Simulation summary

GaV2C MAX phase by DFT (r2SCAN) => fraction of the positive contribution to thermal expansion canceled by modes with negative Grüneisen parameters at room temperature (r2SCAN) 0.00 %, α_V/3 at room temperature (r2SCAN, full QHA) 7.7 10⁻⁶/K
Mn-Pd compound MnPd2 (Pnma) by DFT (r2SCAN) => fraction of the positive contribution to thermal expansion canceled by modes with negative Grüneisen parameters at room temperature (r2SCAN) 0.00 %, α_V/3 at room temperature (r2SCAN, full QHA) 14.0 10⁻⁶/K
uranium rhodium carbide (U2RhC2) (I4/mmm) by DFT (r2SCAN) => fraction of the positive contribution to thermal expansion canceled by modes with negative Grüneisen parameters at room temperature (r2SCAN) 0.00 %, α_V/3 at room temperature (r2SCAN, full QHA) 7.0 10⁻⁶/K, Eα² at room temperature (Young's modulus E, mean linear CTE α from r2SCAN) 6.94 J/(m³ K²)
Fe-Co compound Fe5Co2 (R-3m) by DFT (r2SCAN) => fraction of the positive contribution to thermal expansion canceled by modes with negative Grüneisen parameters at room temperature (r2SCAN) 0.00 %, α_V/3 at room temperature (r2SCAN, full QHA) 9.5 10⁻⁶/K, abs(mean α_L − 21 × 10⁻⁶/K) at room temperature (r²SCAN) 11.8 10⁻⁶/K
Hf-Nb-Ga compound Hf3Nb2Ga3 (P6_3/mcm) by DFT (r2SCAN) => fraction of the positive contribution to thermal expansion canceled by modes with negative Grüneisen parameters at room temperature (r2SCAN) 0.00 %, α_V/3 at room temperature (r2SCAN, full QHA) 7.5 10⁻⁶/K, thermal stress σ_th per kelvin on Si (α from r2SCAN) 1.39 MPa/K
chalcopyrite CdSnP2 (I-42d) by DFT (r2SCAN) => fraction of the positive contribution to thermal expansion canceled by modes with negative Grüneisen parameters at room temperature (r2SCAN) 15 %, α_V/3 at room temperature (r2SCAN, full QHA) 5.6 10⁻⁶/K, largest principal value of the r²SCAN thermal expansion tensor at room temperature 6.2 10⁻⁶/K, min. directional CLTE (r2SCAN, 300 K) 4.2 10⁻⁶/K, thermal expansion coefficient along the axis of lowest expansion at room temperature calculated with r2SCAN 4.2 10⁻⁶/K
rhodium germanide (RhGe) (Pnma) by DFT (r2SCAN) => fraction of the positive contribution to thermal expansion canceled by modes with negative Grüneisen parameters at room temperature (r2SCAN) 2 %, α_V/3 at room temperature (r2SCAN, full QHA) 12.0 10⁻⁶/K, Eα² at room temperature (Young's modulus E, mean linear CTE α from r2SCAN) 21.0 J/(m³ K²)
calcium neodymium aluminum oxide (CaNdAl3O7) (Cmm2) by DFT (r2SCAN) => fraction of the positive contribution to thermal expansion canceled by modes with negative Grüneisen parameters at room temperature (r2SCAN) 2 %, α_V/3 at room temperature (r2SCAN, full QHA) 7.8 10⁻⁶/K, thermal expansion mismatch (r2SCAN mean α_L over 300–1000 K vs. 5 × 10⁻⁶/K) 3.92 10⁻⁶/K
zinc blende GeC by DFT (r2SCAN) => fraction of the positive contribution to thermal expansion canceled by modes with negative Grüneisen parameters at room temperature (r2SCAN) 0.00 %, α_V/3 at room temperature (r2SCAN, full QHA) 3.6 10⁻⁶/K
Ge3Si13 (P1) by DFT (r2SCAN) => fraction of the positive contribution to thermal expansion canceled by modes with negative Grüneisen parameters at room temperature (r2SCAN) 14 %, α_V/3 at room temperature (r2SCAN, full QHA) 3.6 10⁻⁶/K
Fe-Co compound Fe9Co7 (Pm-3m) by DFT (r2SCAN) => fraction of the positive contribution to thermal expansion canceled by modes with negative Grüneisen parameters at room temperature (r2SCAN) 0.00 %, α_V/3 at room temperature (r2SCAN, full QHA) 8.7 10⁻⁶/K
strontium actinium chromium oxide (SrAcCrO4) (I4mm) by DFT (r2SCAN) => fraction of the positive contribution to thermal expansion canceled by modes with negative Grüneisen parameters at room temperature (r2SCAN) 0.00 %, α_V/3 at room temperature (r2SCAN, full QHA) 10.3 10⁻⁶/K